Compound & Space group & Functional & Remark & Result \\
\hline
YP(100) [Fm$\bar{3}$m] on a ZnTe(100) [F$\bar{4}$3m] substrate & - & r2SCAN+rVV10 & this method failed a lab check: work of separation & work of separation 0.685 J/m² \\
P-62m Pd2Ge(10-10) on Fm-3m TiN(100) & - & r2SCAN+rVV10 & - & work of separation 1.86 J/m²; shortest distance across the interface 2.21 Å; contact potential across the interface 1.85 eV \\
HfZrO$_4$(102) [P2$_1$] [ferroelectric hafnia (210)]/Mg$_3$P$_2$O$_8$(011) [P2$_1$/c] heterojunction, lattice match 2 & - & r2SCAN+rVV10 with HSE06 band edges & - & band offset VBM(HfZrO$_4$) − VBM(Mg$_3$P$_2$O$_8$) 1.17 eV; band offset CBM(HfZrO$_4$) − CBM(Mg$_3$P$_2$O$_8$) -0.353 eV \\
In(101) [I4/mmm] on a ScSe(100) [Fm$\bar{3}$m] substrate & - & r2SCAN+rVV10 & - & work of separation 0.958 J/m²; shortest distance across the interface 3.05 Å; contact potential across the interface 0.983 eV \\
Ti$_5$Si$_2$Sb$_2$ & #64 & r2SCAN+rVV10 & - & calculated density 5.74 g/cm3; energy relative to the most stable decomposition products -18 meV per atom; energy of cohesion 5.17 eV/atom; density of states at the Fermi energy 0.62 per eV per atom \\
K$_2$Se(110) [Fm$\bar{3}$m]/LaN(100) [Fm$\bar{3}$m] heterojunction & - & r2SCAN+rVV10 with HSE06 band edges & - & band offset VBM(K$_2$Se) − VBM(LaN) -1.54 eV; band offset CBM(K$_2$Se) − CBM(LaN) 0.783 eV \\
Pbcn FeAl3Si2(001) on I-42m Cu2CdGeSe4(001) & - & r2SCAN+rVV10 & this method failed a lab check: work of separation & work of separation 1.72 J/m² \\
Nb(110) [Im$\bar{3}$m] on a Cu$_3$TaS$_4$(110) [P$\bar{4}$3m] substrate & - & r2SCAN+rVV10 & - & shortest distance across the interface 2.36 Å; interfacial dipole 1.00 eV \\